{"formula": "amorphous TiO2 surface bearing 4.1 OH groups per nm²", "case": "reaction [C4H9O3P]H* + MoCl5 → [C4H9O3P]MoCl4* + HCl at a full inhibitor layer of butylphosphonic acid (bound by BuPO3H2 + OH* → PC4H10O3* + H2O; 3.4 per nm²), 1.46 nm² surface unit cell", "xc": "r2SCAN+rVV10", "remark": "not checked against measurements; one patch of a glass that a learned potential made", "E(separated products) − E(separated reactants) [eV]": 0.32}
{"formula": "Pb3Zr5Te", "sg": "P63/mcm, no. 193", "case": "structure optimized with r2SCAN", "xc": "HSE06 + Boltzmann transport with a constant mean free path", "remark": "not checked against measurements", "transverse orbital magnetoresistance ratio averaged over three axes for field times mean free path of 100 T nm [%]": 4.1, "transverse orbital magnetoresistance ratio averaged over three axes for field times mean free path of 1000 T nm [%]": 140, "orbital contribution to the longitudinal magnetoresistance at Bλ = 100 T nm, averaged over x, y and z [%]": 1.8, "orbital contribution to the longitudinal magnetoresistance at Bλ = 1000 T nm, averaged over x, y and z [%]": 38}
{"formula": "amorphous In-Ga-Zn oxide (In:Ga:Zn = 2:1:1)", "case": "O atom (neighbours Ga at 1.80 Å (which has 3 O), Ga at 2.01 Å (5 O), In at 2.11 Å (6 O); 2.75 Å from the defect) at an O vacancy (charge +1; the missing O was bonded to 2 In and 1 Ga; nearest metals Ga at 1.8 Å, In at 2.1 Å, In at 2.4 Å, In at 2.8 Å and Ga at 3.4 Å)", "xc": "HSE06 on r2SCAN geometries", "remark": "not checked against measurements; a learned potential made the glass; this form is never the stable one in HSE06", "one-third of the trace of the ¹⁷O hyperfine tensor [MHz]": -27.5, "smallest-magnitude ¹⁷O A-tensor principal component [MHz]": -14.0, "intermediate-magnitude principal value of the ¹⁷O hyperfine tensor [MHz]": -14.4, "principal value of A(¹⁷O) with the largest magnitude [MHz]": -54.1}
{"formula": "reaction Al(N(CH3)2)2(dmap)* → Al(N(CH3)2)2* + dmap* on Al/Ni-terminated NiAl(110)", "case": "dmap: 1-dimethylamino-2-propoxide", "xc": "harmonic transition-state theory on RPBE//rev-vdW-DF2", "log10 kf(200 °C) in s⁻¹": 2.0, "log10 kf(300 °C) in s⁻¹": 4.1, "log10 kf(400 °C) in s⁻¹": 5.6, "log10(k_rev/s⁻¹) at 300 °C, per site at unit coverages": 6.2, "base-10 logarithm of the reactive sticking coefficient at 300 °C": -15.5}
{"formula": "adlayer of dmbd on Al-terminated RuAl(100)", "case": "1.61 nm² cell, dmbd: 2,3-dimethylbutadiene", "xc": "rev-vdW-DF2", "remark": "not checked against measurements; at best metastable in rev-vdW-DF2; a forced packing, past saturation", "average E_ads at 5.0 adsorbates/nm², negative for exothermic adsorption [eV]": 0.58}
{"formula": "single N_Si defect 5.6 Å beneath the Si-terminated ZrSi2(021) surface", "case": "axes c < a < b", "xc": "r2SCAN+rVV10 on rescaled rev-vdW-DF2 geometries", "remark": "the same calculation in rev-vdW-DF2 missed its lab check on pure metals", "reaction energy of N-for-Si substitution by NH3 gas, with 3/2 H2(g) and solid Si as by-products [eV]": 2.43}
{"formula": "gas-phase dissociation InMe2Br → InMeBr + CH3", "xc": "B2GP-PLYP-D3(BJ)//ωB97X-D3(BJ)", "remark": "not checked against measurements", "D_0 [eV]": 2.56}
{"formula": "BCl3 on an unpassivated Si0.5Ge0.5(100) film surface, buckled dimers, primitive (2×2) reconstruction", "case": "adsorbed as the whole molecule, 0.82 per square nanometre", "xc": "rev-vdW-DF2//r2SCAN+rVV10", "remark": "the same calculation in r2SCAN+rVV10 missed its lab check; one random arrangement of the alloy; at best metastable, as a reacted form is lower in r2SCAN+rVV10", "binding energy to the surface (negative if bound) [eV]": -0.39}